First-principles data

With RPBE//rev-vdW-DF2, we obtain for Rh(C2H4)(acac) adsorbed on Rh(111) (acac: acetylacetonate) (remark: the same calculation in rev-vdW-DF2 missed its lab check) an E_f (vs. Rh(s), CH₄(g), H₂O(g), H₂(g)) of 9.63 eV. With HSE06 hybrid DFT, we obtain for H_i defect in amorphous In-Ga oxide, cation ratio In:Ga = 1:5 (site-averaged, EF at the CBM, relative to ½H₂) (remark: a learned potential made the glass; not checked against measurements) a formation energy at charge +1 of -0.18 eV and a formation energy of the defect with charge -1 (non-hydride configurations excluded at charge -1) of 0.82 eV. Calculations on CCHCCO on the (101̄1) surface of ruthenium with rev-vdW-DF2 (remark: this method missed its lab check) yield a ΔE_form with CH₄, H₂O and H₂ gases as the energy reference of 4.15 eV. Calculations on CH₃CH on the (321) surface of molybdenum with optB88-vdW//rev-vdW-DF2 (remark: the same calculation in rev-vdW-DF2 missed its lab check) yield an E_form using CH₄ gas and H₂ gas as references of 0.98 eV.